First-principles data

At the DFT-PBEsol level, Zn2TeS (No. 8) shows a calculated band gap of 1.36 eV. As measured, ZnS0.5Te0.5 (alloy) has a band gap of 2.36 eV.
According to r2SCAN+rVV10, PbGe3S4 (No. 6) has a calculated band gap of 1.07 eV.
According to DFT (LDA), a 2D sheet of Sb4S3SeTe2 (+2% uniaxial strain along the shortest lattice vector) has a calculated band gap of 0.57 eV.
At the DFT-PBEsol level, InScN2 (No. 156) (+2% [1-100] uniaxial strain, lateral dimensions fixed) shows a calculated band gap of 1.31 eV.
At the DFT-PBEsol level, Mg6SSe5 (No. 146) shows a calculated band gap of 2.59 eV.
At the DFT (r2SCAN) level, In2AlP3 (No. 156) shows a calculated band gap of 1.69 eV.
At the hybrid DFT (HSE06) level, BaInO2I (No. 63) shows a calculated band gap of 3.80 eV.
At the DFT-PBE level, HfSi5N8 (No. 6) shows a calculated band gap of 2.91 eV.